α-quartz SiO2(0001) surface with 9.7 geminal OH groups per nm², etch step (*O)2SiF2 + FNO(g) → (*O)SiF3 + *ONO (FNO breaking the Si-O back bond), 1.44 nm² cell / RPBE//r²SCAN+rVV10 (remark: r2SCAN+rVV10 missed its lab check on barriers; a lower path may exist) / barrier height ΔE‡ above the adsorbed pre-reaction complex 1.55 eV / relative TS energy (separated reactants = 0) 1.51 eV / reverse activation barrier 0.24 eV
silicon (100)-(2×1) whose dimers each hold one OH and one hydrogen, with all OH on the same side of the row, etch step (*Si)2(*SiH)Si(OH) + HF(g) → (*Si)2(*SiH)SiF + H2O(g) (HF replacing OH), 1.18 nm² cell / RPBE//r²SCAN+rVV10 (remark: r2SCAN+rVV10 missed its lab check on barriers) / barrier height measured from the adsorbed state 1.01 eV / transition-state energy vs. reactants at infinite separation 0.57 eV / activation energy of the reverse reaction, measured from the adsorbed products 0.98 eV